When tetragonal Ga2 Sb1 Sc5 in #140 is calculated with r²SCAN+rVV10, the crystal density is 4.74 g/cm³, the decomposition energy (negative if stable) is 9 meV per atom, the E_coh is 4.48 eV atom⁻¹ and the density of states at the Fermi level is 0.82 per eV per atom.
When orthorhombic O6 Sb2 W1 in #42 is calculated with r²SCAN+rVV10, the crystal density is 7.01 g/cm³, the decomposition energy (negative if stable) is 17 meV per atom and the E_coh is 5.31 eV atom⁻¹. Experimentally, O6 Sb2 W1 (tungstibite, P21212) has a density of 6.9 g/cm³ (single crystal).
When orthorhombic Er1 Mn2 O5 in #55 is calculated with HSE, the crystal density is 6.95 g/cm³ and the decomposition energy (negative if stable) is -47 meV per atom. Experimentally, it has a density of 6.81 g/cm³ (X-ray).
We ran r²SCAN+rVV10 on AlSe in P63/mmc and found that its crystal density is 3.52 g/cm³, its decomposition energy (negative if stable) is 7 meV per atom and its E_coh is 4.04 eV atom⁻¹.
We ran r²SCAN on orthorhombic LuAP (LuAlO3) in #62 and found that its crystal density is 8.37 g/cm³, its decomposition energy (negative if stable) is 8 meV per atom and its E_coh is 6.90 eV atom⁻¹. As measured, it has a density of 8.34 g/cm³ (perovskite, single crystal).
When monoclinic ordered K0.5Li1.5Al2Se3 in #12 is calculated with r²SCAN+rVV10, the crystal density is 3.35 g/cm³, the decomposition energy (negative if stable) is 63 meV per atom and the E_coh is 3.76 eV atom⁻¹.
When hexagonal Ag1 Pb1 Y1 in #189 is calculated with r²SCAN, the crystal density is 9.09 g/cm³, the decomposition energy (negative if stable) is 20 meV per atom, the E_coh is 3.77 eV atom⁻¹ and the density of states at the Fermi level is 0.13 per eV per atom.
We ran r²SCAN on orthorhombic Pt4 U1 in #74 and found that its crystal density is 19.28 g/cm³, its decomposition energy (negative if stable) is 4 meV per atom, its E_coh is 6.36 eV atom⁻¹ and its density of states at the Fermi level is 0.66 per eV per atom.
We ran r²SCAN on CsSbS2 in P21/c and found that its crystal density is 3.92 g/cm³, its decomposition energy (negative if stable) is -22 meV per atom and its E_coh is 3.16 eV atom⁻¹.
We ran r²SCAN on trigonal Ca1 Ru3 Ta2 in #164 and found that its crystal density is 11.89 g/cm³, its E_coh is 6.37 eV atom⁻¹ and its density of states at the Fermi level is 0.223 per eV per atom.
We ran r²SCAN on YZrRh2 in Fm-3m and found that its crystal density is 8.56 g/cm³, its E_coh is 5.98 eV atom⁻¹ and its density of states at the Fermi level is 0.757 per eV per atom.
When pyrite-type ZnSe2 in Pa-3 is calculated with r²SCAN+rVV10, the crystal density is 6.01 g/cm³, the decomposition energy (negative if stable) is 107 meV per atom and the E_coh is 2.81 eV atom⁻¹.
When cubic Th31 Zr1 in #221 is calculated with r²SCAN, the crystal density is 11.84 g/cm³, the decomposition energy (negative if stable) is 14 meV per atom, the E_coh is 5.90 eV atom⁻¹ and the density of states at the Fermi level is 1.19 per eV per atom.
When L12 scandium trialuminide in #221 is calculated with r²SCAN, the crystal density is 3.06 g/cm³, the E_coh is 4.18 eV atom⁻¹ and the density of states at the Fermi level is 0.297 per eV per atom. When ScAl3 (Pm-3m) is measured, the density is 3.032 g/cm³ (X-ray density).
We ran GGA-PBEsol on HfTa5Mo6 in Immm and found that its crystal density is 13.91 g/cm³, its decomposition energy (negative if stable) is 29 meV per atom and its density of states at the Fermi level is 0.78 per eV per atom.
When BaGe2 in Pnma is calculated with r²SCAN+rVV10, the crystal density is 5.22 g/cm³, the decomposition energy (negative if stable) is -48 meV per atom and the E_coh is 4.09 eV atom⁻¹. When BaGe2 (Pnma) is measured, the density is 5.14 g/cm³ (orthorhombic BaSi2 type).